First-principles data

According to r²SCAN, ordered Ga0.5Al0.5F3 in No. 149 has an average volume per atom of 10.3 Å3/atom.
At the r²SCAN level, GaSiCN in R3m shows an average volume per atom of 10.8 Å3/atom.